Calculated properties

DFT-r2SCAN predicts that a Ca atom occupying a Sc lattice site (site 2 of 2) in YSc4In3N8 (yttrium scandium indium nitride) [P2/m, monoclinic] (1 in 12) has a cell parameter a of 7.953 Å, a unit-cell parameter b of 3.280 Å, a c lattice constant of 8.070 Å, an avg. dopant–NN distance (6 neighbors) of 2.399 Å and a volume change per atom of 1.050 %.
DFT (LDA) gives ZnInAlTe4 (zinc indium aluminum telluride) [I-4, tetragonal] a calculated maximum bandgap in the neighbourhood of the Fermi energy of 1.014 eV and a calculated ε(lowest unoccupied) − ε(highest occupied) of 1.014 eV.
r²SCAN+D3(BJ) gives an isolated sheet of ordered NiSe1.5S0.5 [C2/m, monoclinic] (2 layers) a DOS within ~0.2 eV of E_F of 0.465 states/eV per atom.
PET-OMAD-S (machine-learned potential) gives intermetallic PdPt3Cu4 [Im-3m, cubic] an enthalpy of formation of -0.1 eV per atom.
DFT-PBEsol predicts that ZnCd5S2Se4 [P31m, trigonal] (remark: without LO-TO splitting) has a top zone-centre optical mode of 282 cm^-1.
DFT-HSE06 gives intermetallic TaIr2Ga [I4/mmm, tetragonal] a calculated band gap E_g of 0.0 eV.
DFT-r2SCAN predicts that a Sb atom occupying a Si lattice site (site 5 of 10) in Si5C [Cm, monoclinic] (3.33% Sb) has a DOS within ~0.4 eV of E_F of 0.086 states/eV per atom.
PBEsol+DMFT predicts that intermetallic Ti3Co2Ru2Al [C2/m, monoclinic] has a largest long-lived d-shell local moment in the paramagnetic state of 0.383 μB, a largest instantaneous d-shell moment m_inst of 1.570 μB and a quasiparticle mass enhancement factor m*/m_b of 1.500.
DFT-PBEsol predicts that Li6NCl3 [P-3m1, trigonal] has a static relative permittivity of 10.
HSEsol gives W substituting for Si in Hf5Si3 [P63/mcm] (1 in 12) a DOS within ~0.4 eV of E_F of 0.413 states/eV per atom.
r²SCAN+SOC gives a (110)-oriented surface of RbAg3Se2 (rubidium silver selenide) [C2/m, monoclinic] (8.3 Å film) a valence band maximum below the vacuum level of 4.3 eV.
DFT (LDA) gives a (010)-oriented surface of La3Ni4Si2 (lanthanum nickel silicide) [C2/m, monoclinic] (8.0 Å film) a work function φ of 3.7 eV.
r²SCAN+rVV10 predicts that a Fe atom occupying a Pt lattice site in PtTe2 (platinum telluride) [P-3m1, trigonal] (1 in 9) has a DOS within ~0.4 eV of E_F of 0.333 states/eV per atom.
DFT-r2SCAN gives a Sb atom occupying a Se lattice site (site 1 of 3) in Be2ZnSe3 (beryllium zinc selenide) [Cc, monoclinic] (1 in 18) a calculated maximum bandgap in the neighbourhood of the Fermi energy of 2.080 eV and a calculated ε(lowest unoccupied) − ε(highest occupied) of 0.285 eV.
DFT-r2SCAN predicts that a Ca atom occupying a Ba lattice site (site 2 of 2) in 6H-FeBaO3 (1 in 6) has a substitution energy E_sub of 0.5 eV.
r²SCAN+rVV10 gives a (100)-oriented surface of intermetallic CrFe2Pd8 [C2/m, monoclinic] (13.2 Å film) (remark: not the ground state) a work function φ of 4.5 eV.
DFT-PBEsol predicts that the (101) surface of V2MoRu3 [P4/mmm] (11.1 Å film) has a DOS within ~0.2 eV of E_F of 0.801 states/eV per atom, a spin polarization near the Fermi level of 13.24 % and a largest atomic spin magnetic moment of 1.284 μB.
DFT-HSE06 predicts that an isolated sheet of VOCl [Pmmn, orthorhombic] (1 layer) has a magnetization M of 0.7 Bohr magnetons per atom.
r²SCAN+SOC gives a neutral Ag antisite on the Al site (site 1 of 3) in intermetallic AgCu4Al3 [Pmma, orthorhombic] (32-atom cell, from the pure elements) (remark: doubtful: it includes the strain energy of another functional's geometry) a defect formation energy of 0.7 eV.
DFT-HSE06 gives a neutral Y vacancy in YRh3P [I4mm] (25-atom cell) a DOS within ~0.4 eV of E_F of 0.484 states/eV per atom.
DFT-HSE06 gives a (010)-oriented surface of AgZnGaTe3 (silver zinc gallium telluride) [Cm, monoclinic] (10.8 Å film) a surface formation energy of 0.2 J/m^2.
r²SCAN+rVV10 predicts that a neutral Rh antisite on the Ti site in intermetallic MgTi2Rh3 [P4/mmm, tetragonal] (24-atom cell, from the pure elements) (remark: doubtful: it includes the strain energy of another functional's geometry) has a defect formation energy of 1.6 eV.
DFT-PBEsol gives Ag substituting for Ca in Ca2Al2O5 [Ima2] (1 in 8) a substitution energy E_sub of 7.1 eV.
DFT-r2SCAN predicts that a Co atom occupying a Ni lattice site (6-fold site) in Ti4Ni7Ge6 (titanium nickel germanide) [Im-3m, cubic] (1 in 14) has a substitution energy E_sub of 0.0 eV.
DFT-r2SCAN gives Nb substituting for Sc (8-fold site) in Sc5Ge3 [P63/mcm] (10% Nb) a DOS within ~0.4 eV of E_F of 0.637 states/eV per atom.
HISS gives an isolated sheet of ordered WS1.5Te0.5 a calculated maximum bandgap in the neighbourhood of the Fermi energy of 2.279 eV and a calculated ε(lowest unoccupied) − ε(highest occupied) of 2.279 eV.
HSEsol gives a film with its surfaces parallel to the (11-20) planes of intermetallic La6Co2Pd (about 14 Å thick ({10-10} on the underlying hexagonal axes)) a work function φ of 2.7 eV.
DFT-HSE06 gives a neutral missing I atom (site 2 of 3) in CuI3 (copper iodide) [P-1, triclinic] (32-atom cell, Cu-rich) (remark: doubtful: it includes the strain energy of another functional's geometry) a defect formation energy of -0.1 eV.
SCAN+rVV10 gives a (110)-oriented surface of SrPdTe (strontium palladium telluride) [I4_1md, tetragonal] (14.1 Å film) a valence band maximum below the vacuum level of 3.8 eV.
r²SCAN+SOC gives a (110)-oriented surface of Co2ZnGe (cobalt zinc germanide) [P4/mmm, tetragonal] (4.0 Å film) a magnetization M of 0.8 Bohr magnetons per atom.
rVV10 gives an isolated sheet of HfSeHBr [R3m, rhombohedral] (3 layers) (remark: doubtful) a valence band maximum below the vacuum level of 6.2 eV.
r²SCAN+D3(BJ)-ATM gives a (11-20)-oriented surface of intermetallic BaPdAgZn [R3m, rhombohedral] (6.7 Å film) a surface formation energy of 0.9 J/m^2.